At the rev-vdW-DF2 level, H adatom on Ir(111) precovered with 23.6 B atoms per nm² (slab cell with a surface area of 1.61 nm²) (remark: the search may have missed a lower arrangement of the layer) shows a shortest bond from adsorbate H to surface B of 1.33 Å.
At the rev-vdW-DF2 level, H adatom on Rh(111) precovered with 23.8 B atoms per nm² (slab cell with a surface area of 1.01 nm²) (remark: the surface itself rearranges; the layer rearranges into a lower form than its reference; the layer has a lower arrangement that the search missed) shows a shortest bond from adsorbate H to surface B of 1.21 Å.